Calculated properties

Q: What does sX-LDA give for cubic Li$_6$PO$_5$Cl (space group F$\bar{4}$3m, #216)?
A: The theoretical smallest direct gap is 6.772 eV.

Task: estimate the DD-PBE0 result for monoclinic C$_6$H$_{14}$N$_2$ (space group P2$_1$/c, #14) (+2.25% isotropic strain within the (001) plane).
Answer: theoretical smallest direct gap 7.942 eV